intermetallic Mg<sub>5</sub>Pt<sub>4</sub>Cu (P4/mmm, No. 123) by r²SCAN => unscreened Drude plasma frequency ħω_p 6.57 eV, minimum unscreened plasma energy over polarizations 6.16 eV, lowest plasmon energy 15.61 eV, negative of the ratio of the real to the imaginary part of the permittivity at 633 nm 0.83, α<sub>s</sub> (opaque sample) 27 %, luminous transmittance T<sub>lum</sub> for a 10 nm thin film 27 %